Compound & Case & Theory & Remark & Acidity constant pK_a at 25 °C \\
\hline
acid dissociation equilibrium C$_{3}$H$_{7}$NO$_{2}$ ⇌ H⁺ + C$_{3}$H$_{6}$NO$_{2}$⁻ in aqueous solution & ligand, in any protonation state: β-alaninate & LC-ωPBE-D3(BJ)/SMD//B3LYP-D4 with no outer waters and a literature proton hydration energy & the same calculation in ωB97M-V/SMD missed its lab check; the method's mean absolute error on like measurements is 3.8 log units & 13.6 \\
acid dissociation [Co(C$_{2}$H$_{5}$O$_{7}$P$_{2}$)(H$_{2}$O)$_{4}$]⁻ ⇌ [Co(C$_{2}$H$_{4}$O$_{7}$P$_{2}$)(H$_{2}$O)$_{4}$]²⁻ + H⁺ in aqueous solution & ligand, in any protonation state: 1-hydroxyethane-1,1-diphosphonate & ωB97M-V/C-PCM//B3LYP-D4 with no outer waters and a literature proton hydration energy & the same calculation in ωB97M-V/SMD missed its lab check & 14.0 \\